Formula & Space group & System & Method & Remark & Result \\
\hline
monoclinic HfO2 & P21/c & N on O's site next to Sr on Hf's site, charge -1, at a 3-fold site of O, C1 symmetry, local vibrational mode: the only one & PBEsol at r²SCAN's lattice & its lab check passed, but had no case like this; may lie within the host's longitudinal optical band & harmonic frequency ω 847 cm-1 \\
low-density a-InGaZnO4 (5.24 g/cm³) with interstitial O & - & at a site where it rests at charge 0 as a peroxide ion, with O bonded to Zn at 2.11 Å, In at 2.21 Å, and O bonded to Ga at 1.90 Å, In at 2.25 Å, Fermi level at the conduction band minimum, against ½O2 & HISS & a learned potential made the glass; not checked against measurements, and a related check on crystals missed; one site in one model & E_form, charge state 0 0.89 eV; E_form, charge state -2 -1.76 eV \\
atomic H on the mixed Co/Si-terminated CoSi(100) surface & - & - & rev-vdW-DF2 & this method missed its lab check & E_f [reference species: H2(g)] -0.22 eV \\
an isolated pair of neutral Ca and Cu atoms & - & lowest electronic state found, relative to the separate atoms & scalar-relativistic r²SCAN & not checked against measurements & interaction energy at a separation of 1.8 Å 0.951 eV; interaction energy at a separation of 2 Å -0.595 eV; interaction energy at a separation of 2.2 Å -1.383 eV \\